Simulation summary

With r2SCAN+rVV10, we obtain for the band of the symmetric N-H stretch of hydrogen-bonded NH2 bonded to Al (one mode per cell) at the reacting site after the step N-H* + Hf(NMe2)4 → N-Hf(NMe2)3* + HNMe2 on (NH2 + H)/AlN(10-10) at full coverage (one NH2 atop each surface Al, one H atop each surface N) (supercell cross-section 0.9 nm²) (remark: noisy force constants; the product may have lower forms) a longitudinal Cartesian force constant between the bonded atoms of 39.8 eV/Å². Calculations on the band of the Ti-F stretch of F bonded to Ti (one mode per cell) on fluorinated anatase TiO2(101), with 5.2 terminal F and 5.2 bridging F per nm² (1.2 nm² cell) with r2SCAN+rVV10 (remark: noisy force constants) yield a longitudinal Cartesian force constant between the bonded atoms of 25.8 eV/Å² and a participation of the named motion in the band of 80 %.